Computed values

Calculations on SrGdCuTe3 (Cmcm) with r2SCAN+rVV10 yield a magnitude of e²qQ/h at the Gd site of 32.8 MHz, a highest zero-field quadrupole resonance frequency of the Gd nuclei of 17.0 MHz, an EFG tensor eigenvalue V_zz for Cu of 0.66 ×10²¹ V/m², a η of the EFG at Cu of 0.95, a magnitude of e²qQ/h at the Cu site of 3.50 MHz and a highest zero-field quadrupole resonance frequency of the Cu nuclei of 1.99 MHz.

Calculations on Na4Sc3InS8 (R-3m) with r2SCAN shifted to the HSE06 gap yield an ordinary refractive index at 589 nm of 2.62 and an index of refraction for c-polarized light (589 nm) of 2.35.

With DFT-r2SCAN, we obtain for KGaH2 (Cmcm) a H 1s electron count per atom (filled states) of 1.2 and a band center ε_1s − E_VBM of occupied H states of -4.29 eV.

Calculations on LiInSiF6 (P312) with r2SCAN shifted to the HSE06 gap yield a long-wavelength refractive index of 1.55, an optical permittivity ε_opt of 2.40, a refractive index at a wavelength of 589 nm of 1.58, a birefringence in the long-wavelength limit of 0.033, a birefringence (λ = 589 nm) of 0.047 and a constringence of 26.

With r2SCAN+rVV10, we obtain for BaNiPuSe3 (Cmcm) a magnitude of e²qQ/h at the Ni site of 10.1 MHz and a highest zero-field quadrupole resonance frequency of the Ni nuclei of 5.56 MHz.

Calculations on Cs2CuBr2Cl2 (Cmce) with r2SCAN+U+rVV10 yield a distance to the convex hull of 0.0 meV/atom and a density ρ of 4.05 g cm⁻³.

Calculations on C10H9ClO2 (P-1) with r2SCAN+rVV10 yield a minimum hydrogen–oxygen bond distance d_min of 1.01 Å, a minimum carbon–hydrogen bond distance d_min of 1.08 Å, a minimum carbon–oxygen bond distance d_min of 1.24 Å, a d_NN(C–C) of 1.35 Å and a minimum carbon–chlorine bond distance d_min of 1.74 Å.

With DFT-r2SCAN, we obtain for yttrium fluoride (Cmcm) a shear modulus G of 53.5 GPa, a Young's modulus of 139 GPa, a Poisson's ratio of 0.30, a density ρ of 5.06 g cm⁻³, a bulk modulus of elasticity of 116 GPa and a universal anisotropy index (5G_V/G_R + K_V/K_R − 6) of 0.54. When YF3 (Pnma) is measured, the density is 5.069 g/cm³.